Computed values

| Crystal | Space group | System | Theory | Remark | Result |
|---|---|---|---|---|---|
| transition state of the gas-phase abstraction Ti(N(CH3)2)2Cl2 + OH → Ti(CH3NCH2)(N(CH3)2)Cl2 + H2O | - | on the doublet potential energy surface | ωB97X-D3(BJ) | - | length of the breaking C–H bond 1.41 angstrom; Mayer bond order of the breaking C–H bond 0.52; length of the developing oxygen–hydrogen bond 1.23 angstrom; Mayer bond index for the forming O-H bond 0.41 |
| zinc-blende ZnS(110) slab bearing two intact H2S, one SH and one H for every three surface Zn atoms | - | band of the umbrella of CH3 bonded to Si (3 modes per cell) at the reacting site after the step S-H* + SiMe3(NMe2) → S-SiMe3* + HNMe2, 1.2 nm² surface cell | rev-vdW-DF2 | not checked against measurements; the product may have lower forms | IR intensity per cell from the dynamic dipole normal to the surface 8.7 km/mol |
| 4H-silicon carbide | P63mc | complex formed by a carbon monovacancy and a vanadium atom occupying a silicon lattice site, hexagonal (h) C site and quasicubic (k) Si site, spin moment 0 μB (q = -1) and 1 μB (q = -2), metastable at q = -1 | r2SCAN meta-GGA | may be a broken-symmetry spin state; such values missed their lab check | emission linewidth at 0 K for hole capture by the -2 charge state 0.35 eV |
| Si0.5Ge0.5(100), with OH on each dimer's Si and H on its Ge, on alternate sides of the row | - | Ti atom (in Cl3Ti; bonded to 3 Cl, and to O of the surface) of the adsorbed product of the step O-H* + TiCl4 → O-TiCl3* + HCl, coverage 0.82 per nm² | r2SCAN+rVV10 | one random arrangement of the alloy; the product may have lower forms | shortest Ti–Cl bond length 2.18 angstrom; distance from Ti to its farthest bonded Cl neighbor 2.21 angstrom; distance from adsorbate Ti to the bonded surface O atom 1.74 angstrom; vertical distance above the highest heavy atom of the adsorbate-free surface 1.5 angstrom |